DFT results

Task: estimate the DFT (r2SCAN) result for Ni3Zn on a HfSiO4 substrate (remark: a learned potential made the glass; this method failed a lab check: effective work function on HfO₂).
Answer: effective work function 4.354 eV

Task: estimate the r²SCAN+rVV10 with HSE06 band edges result for the cubic NaBr(110)/orthorhombic BaZnF4(010) interface.
Answer: valence band discontinuity ΔEv (positive if higher in the film) 2.85 eV and conduction band discontinuity ΔEc (positive if higher in the film) 1.02 eV